hexagonal Al₃PdRh₂Zr₃(101̄0) surface in No. 189, 12.3 Å film
functional: HSE06
vacuum work function: 3.84 eV

tetragonal C₂Hf₃N₃Zr₂(1 1 0) surface in No. 107, 6.8 Å film
functional: PBEsol
vacuum work function: 2.79 eV

cubic BiIrTh(1 1 0) surface in No. 216, 12.0 Å film
functional: r²SCAN
vacuum work function: 3.56 eV

tetragonal CuIn₄Y₅(1 1 0) surface in No. 123, 9.9 Å film
functional: WC
vacuum work function: 2.97 eV

hexagonal CaIn₂(112̄0) surface in No. 194, 9.7 Å film
functional: r²SCAN
vacuum work function: 3.97 eV

tetragonal Ni₃Sb(1 0 0) surface in No. 139, 3.7 Å film
functional: HISS
vacuum work function: 4.85 eV

tetragonal Ni₆RhW(1 0 0) surface in No. 139, 7.3 Å film
functional: HISS
remark: doubtful
vacuum work function: 4.50 eV

InPtY₂, film, in (110) orientation,, about 10 Å thick (on the ordered crystal's own axes)
functional: r²SCAN
vacuum work function: 3.35 eV